Simulation summary

With ωB97M-V//ωB97X-D3(BJ), we obtain for the gas-phase dissociation Rh(acac)(chd) → Rh(acac) + chd (acac: acetylacetonato, chd: 1,3-cyclohexadiene) (remark: not checked against measurements; a ground state's spin is unsure; spin-contaminated) a 0 K bond dissociation energy of 2.94 eV.